[LAK with a full core hole on r2SCAN geometries] a-InGaZnO4 cooled at a rate of 3 × 10¹² K/s, O atom (neighbours Ga at 1.82 Å (which has 4 O), Zn at 1.94 Å (4 O), In at 2.07 Å (5 O)), defect-free, melt-quenched sample 6, broadened by 1 eV, energy scale aligned to the experimental peak of ZnO (remark: not checked against measurements; a learned potential made the glass): absolute height of the 1st of 3 peaks in the oxygen K-edge absorption spectrum = 0.99 Mb, O K-edge XAS intensity at the top of peak 2 of 3 (as a cross section) = 0.83 Mb, O K-edge XANES intensity at the top of peak 3 of 3 (as a cross section) = 0.37 Mb